Calculated properties

LaNiIn3 (I4mm); r2SCAN; resistivity times mean free path along worst axis: 15.4 ×10⁻¹⁶ Ω m²